Computed values

Mg3BN3 (P63/mmc), Se substituting for B, 25% Se / vdW-DF2 (remark: doubtful) / total spin magnetic moment of the cell 0.101 Bohr magnetons / highest spin moment of any atom 0.024 Bohr magnetons
LaNiBi (F-43m), neutral Bi vacancy, 24-atom cell / hybrid DFT (HSE06) (remark: doubtful) / total spin magnetic moment of the cell 0.250 Bohr magnetons / highest spin moment of any atom 0.021 Bohr magnetons
RbCdCrCl₆ (P312, #149), manganese replacing chromium (MnCr), substitution level 1/6 / r2SCAN+rVV10 / total spin magnetic moment of the cell 19 Bohr magnetons / highest spin moment of any atom 3.759 Bohr magnetons
InAl₂NAs₂ (I-4m2, #119), neutral arsenic vacancy (VAs), supercell of 30 atoms / DFT (r2SCAN) / total spin magnetic moment of the cell 1 Bohr magnetons / highest spin moment of any atom 0.050 Bohr magnetons
SrCrF₄ (I4/mcm, #140), neutral native strontium interstitial (Srᵢ), supercell of 24 atoms / LAK / total spin magnetic moment of the cell 18 Bohr magnetons / highest spin moment of any atom 4.570 Bohr magnetons
V₂Te₉ (C2/c, #15), neutral fluorine interstitial defect (Fᵢ), supercell of 44 atoms / r2SCAN+D3(BJ) (remark: doubtful: the cells may be in different spin or electronic states, so their differences needn't come from the stated change) / total spin magnetic moment of the cell 5.031 Bohr magnetons / highest spin moment of any atom 1.551 Bohr magnetons
Rb2PdF2Cl2 (Cmmm), neutral Pd interstitial, 28-atom cell / TASK (remark: doubtful) / total spin magnetic moment of the cell 0.487 Bohr magnetons / highest spin moment of any atom 0.338 Bohr magnetons
Na₂MnSnO₄ (P2/m, #10), neutral oxygen vacancy (VO) (next to 1 Mn, 3 Na and 2 Sn), supercell of 32 atoms / hybrid DFT (HSE06) / total spin magnetic moment of the cell 18 Bohr magnetons / highest spin moment of any atom 4.524 Bohr magnetons
GaAl₃PAs₃ (P3m1, #156), neutral arsenic vacancy (VAs) (next to 3 Al and 1 Ga), supercell of 32 atoms / r2SCAN+D4 (remark: doubtful: the moment doesn't fit the electron count, so bands are partly filled on this k-mesh) / total spin magnetic moment of the cell 0.889 Bohr magnetons / highest spin moment of any atom 0.087 Bohr magnetons
RuAl₂ (I4/mmm, #139), niobium replacing aluminum (NbAl), substitution level 1/18 / hybrid DFT (HSE06) (remark: doubtful) / total spin magnetic moment of the cell 0.250 Bohr magnetons / highest spin moment of any atom 0.092 Bohr magnetons
cinnabar (mercuric sulfide), chromium replacing mercury (CrHg), substitution level 1/12 / PBEsol+SOC / total spin magnetic moment of the cell 3.991 Bohr magnetons / highest spin moment of any atom 3.479 Bohr magnetons / largest orbital moment magnitude on any atom 0.039 Bohr magnetons
NaSrRhF₆ (P312, #149), neutral oxygen interstitial defect (Oᵢ), supercell of 27 atoms / OFR2 / total spin magnetic moment of the cell 2 Bohr magnetons / highest spin moment of any atom 0.744 Bohr magnetons
Ba2WO5 (Pnma), Ca substituting for W, 1 in 4 / DFT (r2SCAN) / total spin magnetic moment of the cell 2 Bohr magnetons / highest spin moment of any atom 0.601 Bohr magnetons
Rb2VF4 (I4/mmm), Cs substituting for Rb, 1 in 8 / r2SCAN+rVV10 / total spin magnetic moment of the cell 0.000 Bohr magnetons / highest spin moment of any atom 2.396 Bohr magnetons
Ti₆Co₅ (Cmmm, #65), neutral hydrogen interstitial defect (Hᵢ), supercell of 33 atoms / DFT (PBEsol) (remark: doubtful) / total spin magnetic moment of the cell 4.578 Bohr magnetons / highest spin moment of any atom 0.545 Bohr magnetons
Ca₃BSbO₃ (P6₃/mmc, #194), phosphorus replacing oxygen (PO), substitution level 1/18 / r2SCAN+D3(BJ)-ATM / total spin magnetic moment of the cell 1 Bohr magnetons / highest spin moment of any atom 0.150 Bohr magnetons
AgMnInTe3 (P1), Se substituting for Te (next to 1 Ag, 1 In and 2 Mn), 1 in 18 / DFT (r2SCAN) / total spin magnetic moment of the cell 0.000 Bohr magnetons / highest spin moment of any atom 4.465 Bohr magnetons
Ga₈Te₄Se₃S (P1, #1), cadmium replacing gallium (CdGa) (site 3 of 8), substitution level 1/16 / HSE06+D3(BJ) (remark: doubtful) / total spin magnetic moment of the cell 0.500 Bohr magnetons / highest spin moment of any atom 0.059 Bohr magnetons
Cs₂OsO₂Cl₄ (I4/mmm, #139), sulfur replacing chlorine (SCl), doped with 6.25% sulfur / DFT (r2SCAN) / total spin magnetic moment of the cell 1 Bohr magnetons / highest spin moment of any atom 0.403 Bohr magnetons
chalcopyrite copper indium telluride, bismuth replacing tellurium (BiTe), substitution level 1/16 / DFT (r2SCAN) (remark: doubtful: the moment doesn't fit the electron count, so bands are partly filled on this k-mesh) / total spin magnetic moment of the cell 0.746 Bohr magnetons / highest spin moment of any atom 0.115 Bohr magnetons
Mg₃HgTe₄ (P-43m, #215), indium replacing mercury (InHg), substitution level 1/4 / hybrid DFT (HSE06) (remark: doubtful) / total spin magnetic moment of the cell 1 Bohr magnetons
Hf₃Zr₂SSe₉ (P3m1, #156), bismuth replacing selenium (BiSe) (site 1 of 9), substitution level 1/36 / r2SCAN+D3(BJ) (remark: doubtful: the moment doesn't fit the electron count, so bands are partly filled on this k-mesh) / total spin magnetic moment of the cell 0.556 Bohr magnetons / highest spin moment of any atom 0.198 Bohr magnetons
Te4O9 (R-3, #148), Au-on-Te substitution (6-fold site), site fraction 1/8 / rev-vdW-DF2 / total spin magnetic moment of the cell 0.999 Bohr magnetons / highest spin moment of any atom 0.079 Bohr magnetons
SnI2O6F2 (P21), neutral I vacancy (site 2 of 2), 44-atom cell / optB86b-vdW / total spin magnetic moment of the cell 1 Bohr magnetons / highest spin moment of any atom 0.353 Bohr magnetons